According to r2SCAN on HSE06 geometries, the Mg-Mg pair (MgB–MgB) in zincblende boron nitride (charge -1, spin 1/2, about C2v symmetry, nucleus: B with 4 N at 1.46 to 1.60 Å, 1.46 Å from the atom with the most spin, mean of 2 alike) (remark: the sign means little, as η is near 1) has an e²qQ/h for ¹¹B of -0.60 MHz.